Computed values

- Ni2InSb (nickel indium antimonide) in No. 31, (1 0 0) slab, 5.7 Å slab: RPBE work function 4.1 eV